First-principles data

At the DFT (PBE) level, alpha-V₂O₅ shows a hole effective mass (harmonic mean over directions) of 3.344 m0.

According to DFT (PBE), trigonal ordered Mg₀.₅Zn₀.₅S₀.₅Se₀.₅ in P3m1, no. 156 ((0001)-plane biaxial strain: +3%) has a lowest optical phonon frequency at Γ (imaginary shown as negative) of 59.17 cm^-1.

At the r²SCAN+rVV10 level, Ba3Fe2O5Te in P4/mmm (remark: doubtful: it includes the strain energy of another functional's geometry) shows a formation enthalpy of -2.24 eV per atom.

According to DFT (PBEsol), tetragonal Ge1 O4 W1 in I-4m2, no. 119 has a D(E) averaged from about 0.2 eV below to about 0.2 eV above EF of 0.104 states/eV per atom.